gas-phase ligand exchange Sc(N(CH3)2)3 + Zn(C2H5)2 → Sc(N(CH3)2)2(C2H5) + Zn(N(CH3)2)(C2H5) by ωB97X-D3(BJ) -> Sc-C bond length in the first product (bond formed by the reaction) 2.19 Å, Mayer bond order (MBO) of the newly formed Sc–C bond in the first product 0.91, Hirshfeld charge q(Sc) in the first product 0.61 e, Zn–N internuclear separation for the new bond in the second-listed product 1.82 Å, Mayer bond order of the second product's new zinc–nitrogen bond 0.98, Zn Hirshfeld charge (product 2) 0.50 e